Q: What does PBEsol give for layered hexagonal Ga0.75Sc0.25N alloyed with Al (33.3% of the cation sublattice), flat layers imposed (stress-free, one quasi-random Ga20Al16Sc12N48 cell)?
A: The unit-cell parameter a is 3.412 Å and the lattice parameter c is 4.414 Å.